Q: What does scalar-relativistic r2SCAN give for the isolated neutral In–Tl diatomic system (interaction energy as a fraction of the bare internuclear repulsion, lowest state identified) (remark: not checked against measurements)?
A: The interatomic screening function at 0.9 Å separation is 0.00831, the interatomic screening function at 1 Å separation is 0.00590 and the interatomic screening function at 1.1 Å separation is 0.00424.

Q: What does PBE0-D3(BJ)//ωB97X-D3(BJ) give for the gas-phase dissociative ionization e⁻ + SnMe3(CH2tBu) → SnMe2(CH2tBu) + CH3⁺ + 2 e⁻ (remark: not checked against measurements)?
A: The thermochemical threshold E_th(0 K) is 12.85 eV.

Task: estimate the r2SCAN+rVV10 result for a t-HfO2 (101) slab in vacuum (P42/nmc, 4 cation layers) (Miller indices referred to a 3.6 × 3.6 × 5.2 Å cell, clean surface) (remark: not checked against measurements).
Answer: cation sublattice layer spacing L1–L2 (L1 at the surface, both faces averaged) 2.874 angstrom and cation sublattice layer spacing L2–L3 (L1 at the surface, both faces averaged) 2.923 angstrom

Q: What does HSE06 ΔSCF on r2SCAN+rVV10 geometries give for an N atom (in a molecule with no bond to the surface; bonded to 2 C and Sn; one of 3 alike) of intact adsorbed Sn(NMe2)4 on non-crystalline SiO2 carrying 4.1 OH per nm² of surface (areal coverage of 0.69 per square nanometer) (remark: not checked against measurements; one small patch, and a learned potential made the glass; the surface is metastable, as it has a lower form; at best metastable, as a reacted form is lower)?
A: The N 1s XPS peak shift in binding energy, referenced to the N site bonded to 2 C and Sn in the gas-phase TDMASn precursor is 0.70 eV.

Task: estimate the HSE06 on r2SCAN+rVV10 geometries result for a heterostructure of monolayer MoS2 on polar monolayer CuInP2S6 (1×1 polar layer strained to the 2×2 MoS2 lattice, with its polarization and copper side toward the overlayer) (remark: not checked against measurements).
Answer: calculated energy gap 2.1 eV

Q: What does transition-state theory on optB88-vdW//r2SCAN+rVV10 give for the reaction [C2F3O2]* + Hf(NMe2)4 → NMe2* + [C2F3O2]Hf(NMe2)3* (Hf(NMe2)4 = tetrakis(dimethylamido)hafnium) at a full inhibitor layer of CF3COOH (bound by CF3COOH → C2O2F3* + ½ H2; 6.3 per nm²) on Ru (0001), bare (supercell area 1.57 nm², p_gas = 10 Pa) (remark: not checked against measurements; from a constrained structure, not a true saddle; its electronic state is in doubt; the adsorbed precursor is ionized, so this holds only at about one per cell; the final products' energy is unknown; with estimated vibrations)?
A: The log10 of the net rate per site in s⁻¹ at 150 °C, ignoring competing reactions is -68.4, the log10 of the net rate per site in s⁻¹ at 250 °C, ignoring competing reactions is -56.6 and the log10 of the net rate per site in s⁻¹ at 350 °C, ignoring competing reactions is -48.6.

Q: What does ωB97M-V without VV10//ωB97X-D3(BJ) give for gaseous RuHCl2 (name: dichlorohydridoruthenium)?
A: The molecular dipole moment is 0.35 D.

Task: estimate the r2SCAN+rVV10 result for the coherent Hf/MgO(100) film-substrate system, with Hf strained to the bare substrate.
Answer: biaxial strain ε vs. fcc (100) at equal volume per atom (tensile > 0) -5.8 %

Q: What does DFT-LDA give for ZrO2 (polar orthorhombic Pca2₁) doped with Al on 6.25% of the cation sublattice and charge-balanced by vacancies on 1.56% of O sites ((001) thin film under 0% biaxial strain, one quasirandom Zr30Al2O63 supercell) (remark: not checked against measurements)?
A: The calculated energy gap (counting any defect levels) is 3.6 eV.

Task: estimate the ωB97M-V/SMD//B3LYP-D4 result for the intermediate in the aqueous oxidation of the Si-Ge bond of Si(GeH3)2F-GeH3 (a cluster model of SiGe) by H2O2 (3 further explicit waters, etchant at 1 mol/L, multistep oxidation; at this point: adduct).
Answer: Si–Ge(leaving group) Wiberg bond index 0.94, intrinsic atomic orbital partial charge on the central silicon atom 0.72 e, IAO charge q(Ge) of the leaving atom 0.19 e and Wiberg index of the Si–O bond just formed 0.41

Q: What does transition-state theory with Eckart tunneling on ωB97M-V//ωB97X-D3(BJ) give for the addition VOCl3(g) + HCl(g) → V(OH)Cl4(g) (remark: not checked against measurements; may be far slower at low pressure)?
A: The log10(k_∞/k_coll) at 100 °C is -21.3, the log10(k_∞/k_coll) at 200 °C is -17.7, the log10(k_∞/k_coll) at 300 °C is -15.3 and the log10(k_∞/k_coll) at 400 °C is -13.6.

Task: estimate the rev-vdW-DF2 result for the reaction CH3NH* → CH3* + NH* on N/Ti-terminated TiN(100) (remark: not checked against measurements).
Answer: reaction energy for separately adsorbed reactants and products 0.72 eV

Q: What does a mean-field microkinetic model on rev-vdW-DF2 (worse than guessing on published processes) give for PtSi thermal ALD (Pt(PF3)4 → SiH3Cl pulse sequence) on PtSi(011) (Si-terminated, b < a < c) (doses: 10 Pa for 2 s then 100 Pa for 10 s, with 5 s purges) (remark: this model missed its lab check; growth from the precursor alone may be false; some by-products' volatility is assumed; saturation is unsure, as dense layers rebuild the surface; unlimited, CVD-like growth from an endless supply of gas)?
A: The net per-cycle Pt growth at 300 °C is 1.2 atoms/nm², the net per-cycle Si growth at 300 °C is 1.2 atoms/nm², the net per-cycle Pt growth at 400 °C is 2.0 atoms/nm² and the net per-cycle Si growth at 400 °C is 2.0 atoms/nm².

Task: estimate the r2SCAN-D4//ωB97X-D3(BJ) result for the CH3⁺ + CHF2O + 2e⁻ fragmentation channel of gas-phase CHF2OCH3 under electron impact (parent molecule: difluoromethyl methyl ether).
Answer: thermochemical threshold E_th(0 K) 13.69 eV

Task: estimate the GGA-PBEsol result for a 2-atom W cluster on the bare GaN(10-10) surface (most stable configuration found, no reaction with the surface) (remark: the same calculation in r2SCAN+rVV10 missed its lab check; rests on an intact structure that is metastable against reacting with the surface).
Answer: energy released per atom when isolated adatoms aggregate into the cluster (positive if exothermic) 0.75 eV, detachment energy of one atom to an isolated adatom 1.50 eV, per-atom energy with the bulk metal as zero 3.47 eV and E_bind per atom, free-atom reference (positive = stable) 5.68 eV

Q: What does r2SCAN+rVV10 give for the reaction Ru(EtCp)2 → C14H17Ru* + H* (by C-H scission; Ru(EtCp)2 = bis(ethylcyclopentadienyl)ruthenium) at a full inhibitor layer of acetic acid (bound by AcOH → C2H3O2* + ½ H2; 7.4 per nm²), less one molecule per cell, on W (110), bare (surface cell area 1.48 nm²)?
A: The Bader atomic charge of the W atom taking part in the reaction, at the transition state is 0.34 e, the Bader atomic charge of the C atom taking part in the reaction, at the transition state is -0.22 e and the Bader atomic charge of the H atom taking part in the reaction, at the transition state is -0.21 e.